Task: estimate the PET-MAD-S 1.6 (machine-learned potential) result for SiGe (P6̄m2, no. 187) ((101̄0) biaxial strain, ε = -1.5%).
Answer: total energy per atom referenced to zero strain 4.823 meV per atom and avg. in-plane stress (+ = tension) -2.534 GPa

Task: estimate the DFT-PBEsol result for Sn₃Ge₁₂Si (R3m, no. 160) ((0001) biaxial strain, ε = +0.8%).
Answer: total energy per atom referenced to zero strain 1.373 meV per atom and avg. in-plane stress (+ = tension) 1.084 GPa

Q: What does r2SCAN+rVV10 give for PdSe2 (P21/c) (-3% biaxial strain in the (010) plane)?
A: The total energy per atom referenced to zero strain is 15.69 meV per atom and the avg. in-plane stress (+ = tension) is -3.948 GPa.

Q: What does DFT-PBEsol give for MnCo₃Al₂ (P3̄m1, no. 164) (+3% strain along [0001], no Poisson relaxation) (remark: doubtful)?
A: The total energy per atom referenced to zero strain is 11.79 meV per atom.

Task: estimate the DFT-PBEsol result for VReFe4 (F-43m) (-2% biaxial strain in the (001) plane).
Answer: total energy per atom referenced to zero strain 14.04 meV per atom and avg. in-plane stress (+ = tension) -10.15 GPa

Task: estimate the MACE-MPA-0 (machine-learned potential) result for orthorhombic antiperovskite Ca₃SiO (Pnma, no. 62) (-2.25% strain along [100], no Poisson relaxation).
Answer: total energy per atom referenced to zero strain 4.232 meV per atom and uniaxial stress σ (positive in tension) -2.832 GPa

Q: What does MACE-MPA-0 (machine-learned potential) give for WVO₄ (I4₁md, no. 109) (+3% strain along [100], no Poisson relaxation)?
A: The total energy per atom referenced to zero strain is 9.390 meV per atom and the uniaxial stress σ (positive in tension) is 8.127 GPa.

Task: estimate the r2SCAN+rVV10 result for Mg2CdGeS4 (Cm) (+1% biaxial strain in the (001) plane).
Answer: total energy per atom referenced to zero strain 1.752 meV per atom and avg. in-plane stress (+ = tension) 1.547 GPa

Q: What does PBEsol+D3(BJ) give for stannite copper cadmium germanium selenide (I4̄2m, no. 121) ((100) biaxial strain, ε = -4.5%)?
A: The total energy per atom referenced to zero strain is 16.39 meV per atom and the avg. in-plane stress (+ = tension) is -2.441 GPa.

Q: What does PET-OMat-S (machine-learned potential) give for Pd₁₂AuSn₃ (P4/mmm, no. 123) (ε_[001] = -2%, uniaxial)?
A: The total energy per atom referenced to zero strain is 1.481 meV per atom and the uniaxial stress σ (positive in tension) is -1.393 GPa.

Task: estimate the PET-MAD-S 1.6 (machine-learned potential) result for Ag₂GeS₃ (Cmc2₁, no. 36) (-3.6% strain along [010], no Poisson relaxation).
Answer: total energy per atom referenced to zero strain 7.800 meV per atom and uniaxial stress σ (positive in tension) -3.092 GPa

Task: estimate the DFT-PBEsol result for Cd₃Hg₂S₃Te₂ (I4̄m2, no. 119) (ε_[001] = -1.2%, uniaxial).
Answer: total energy per atom referenced to zero strain 0.328 meV per atom and uniaxial stress σ (positive in tension) -0.273 GPa

Q: What does GFN1-xTB (tight binding) give for Al₆AsP₅ (Cm, no. 8) (ε_[001] = +1%, uniaxial)?
A: The total energy per atom referenced to zero strain is 0.646 meV per atom and the uniaxial stress σ (positive in tension) is 0.968 GPa.

Task: estimate the LAK result for a 2D sheet of zirconium silicon telluride (uniaxial strain εxx = +3%, x ∥ shortest lattice vector) (remark: doubtful).
Answer: total energy per atom referenced to zero strain 11.03 meV per atom

Task: estimate the DFT-PBEsol result for TaFeGa5 (P4/mmm) (-1.5% biaxial strain in the (001) plane).
Answer: total energy per atom referenced to zero strain 4.054 meV per atom and avg. in-plane stress (+ = tension) -2.952 GPa

Q: What does PET-OMAD-S (machine-learned potential) give for V₂MoO₈ (Cmm2, no. 35) ((010) biaxial strain, ε = -1%)?
A: The total energy per atom referenced to zero strain is 1.406 meV per atom and the avg. in-plane stress (+ = tension) is -1.777 GPa.

Task: estimate the MACE-MPA-0 (machine-learned potential) result for WIr (Cmmm, no. 65) (strained +1.5% in shear between [001] and [100]).
Answer: total energy per atom referenced to zero strain 1.773 meV per atom and shear stress 2.473 GPa

Q: What does CHGNet 0.3.0 (machine-learned potential) give for Cu₂CdSnTe₄ (I4̄2m, no. 121) (ε_[110] = +2%, uniaxial)?
A: The total energy per atom referenced to zero strain is 0.342 meV per atom and the uniaxial stress σ (positive in tension) is 0.206 GPa.

Q: What does MEAM (force field) give for Fe3Ni5 (R-3m) (+0.8% biaxial strain in the (0001) plane)?
A: The total energy per atom referenced to zero strain is 1.568 meV per atom and the avg. in-plane stress (+ = tension) is 2.706 GPa.

Task: estimate the PET-OMat-S (machine-learned potential) result for SmIr₃B (Pm3̄m, no. 221) ((001) biaxial strain, ε = -0.75%).
Answer: total energy per atom referenced to zero strain 2.305 meV per atom and avg. in-plane stress (+ = tension) -3.239 GPa

Q: What does DFT-r2SCAN give for sodium antimonate (Cmcm, no. 63) (ε_[010] = +2%, uniaxial)?
A: The total energy per atom referenced to zero strain is 4.033 meV per atom and the uniaxial stress σ (positive in tension) is 5.511 GPa.

Task: estimate the DFT-r2SCAN result for K₂Li₂SrP₂ (R3̄m, no. 166) ((0001) biaxial strain, ε = -2%).
Answer: total energy per atom referenced to zero strain 3.016 meV per atom and avg. in-plane stress (+ = tension) -0.860 GPa

Task: estimate the DFT-r2SCAN result for Ta2Co (I4/mcm) (-0.8% uniaxial strain along [001]).
Answer: total energy per atom referenced to zero strain 0.905 meV per atom and uniaxial stress σ (positive in tension) -2.493 GPa

Task: estimate the PET-MAD-S 1.6 (machine-learned potential) result for Na₂AgTl₃S₆ (C2/m, no. 12) ((001) biaxial strain, ε = +2.25%).
Answer: total energy per atom referenced to zero strain 6.927 meV per atom and avg. in-plane stress (+ = tension) 2.175 GPa